Simulation summary

When an N atom (bonded to 2 C and Si; one of 2 alike) of intact adsorbed SiH(NMe2)3 on a-Al2O3 (7.2 F/nm²) (at a coverage of 0.90/nm²) is calculated with PBEsol ΔSCF on r2SCAN+rVV10 geometries (remark: not checked against measurements; one small patch, and a learned potential made the glass; the surface is metastable, as it has a lower form), the N 1s binding energy shift with respect to N bound to 2 C and one Si in gaseous tris(dimethylamino)silane is 1.16 eV.
We ran a mean-field microkinetic model on optB88-vdW//rev-vdW-DF2 (worse than guessing on published processes) on thermal ALD of Ir on Ir(111) using Ir(C2H4)2(acac) and O2 (doses: 10 Pa for 2 s then 100 Pa for 10 s, with 5 s purges, acac: acetylacetonate) (remark: this model missed its lab check; the model has no sink for the precursor's carbon, so any that stays limits growth) and found that its lower limit of the ALD temperature window (scanned from 50 to 400 °C) is 250 °C.
When the reaction MoO2Cl* + H2 → (MoO2Cl·H2)* (with its H-H bond parted) on amorphous WO3 with 4.1 OH per nm² (a model of tungsten's native oxide), carrying the product of O-H* + MoO2Cl2 → O-MoO2Cl* + HCl (surface cell area 1.46 nm², p = 10 Pa) is calculated with transition-state theory on r2SCAN+rVV10 (remark: not checked against measurements; a spin crossing wasn't calculated; one patch of a glass that a learned potential made; the path was followed in a higher electronic state; the precursor's own reaction is doubtful; the product can fall back, so it assumes a further step that takes 1 s; with estimated vibrations), the log10 of the net rate per site in s⁻¹ at 150 °C, ignoring competing reactions is -17.9, the log10 of the net rate per site in s⁻¹ at 250 °C, ignoring competing reactions is -14.0, the log10 of the net rate per site in s⁻¹ at 350 °C, ignoring competing reactions is -11.3 and the log10 of the net rate per site in s⁻¹ at 450 °C, ignoring competing reactions is -10.1.
We ran B3LYP-D4/C-PCM with 12 explicit outer waters on aqueous-phase [Al(NH2OH)(H2O)5]3+ (octahedral, singlet, ligand bound by 1 O on N, protonated at amine N; ligand, in any protonation state: hydroxylamine) and found that its mean bond length from Al to the ligand's O on N is 1.871 Å, its mean aluminum–oxygen distance for inner-sphere water ligands is 1.911 Å, its total number of HBs donated to the outer solvating waters is 11 and its number of H-bonds accepted from outer-shell waters is 1.